a shorted capacitor of wurtzite Al0.67Sc0.33N (0001) between Mo(110) electrodes (8 cation planes thick, ordered alloy with zigzag chains of the rarer cation, bcc Mo strained to fit the film, abrupt single-domain model, with Ru in place of the metal of the electrode's first plane at its top interface, polarized toward the top interface, at the interface that the polarization points away from) was studied in r2SCAN+rVV10 (remark: not checked against measurements; an electrode reconstructed), where its areal density of N(film)–Mo(electrode) contacts equals 19.3 per nm², its d_min(N_film–Mo_electrode) equals 2.07 Å, its interatomic distance averaged over N(film)···Mo(electrode) contacts equals 2.33 Å, its areal density of Al(film)–Mo(electrode) contacts equals 13.3 per nm², its d_min(Al_film–Mo_electrode) equals 2.66 Å and its interatomic distance averaged over Al(film)···Mo(electrode) contacts equals 2.92 Å.